H₂(ad) on an Ir(111) slab preloaded with 2.5 C5H4Et groups per nm², in-plane cell area 1.61 nm² | r²SCAN+rVV10//rev-vdW-DF2 (remark: the same calculation in rev-vdW-DF2 missed its lab check on clean surfaces; it may split as it lands) | adsorption energy (negative if bound) -0.10 eV
tetragonal WSi₂ (No. 139), Ti diffusing by the vacancy mechanism, on the W sublattice, in a pair with one W vacancy | r2SCAN (remark: this method missed its lab check; may not be converged with the cell's size; an upper bound) | activation energy of diffusion at a fixed vacancy concentration 6.89 eV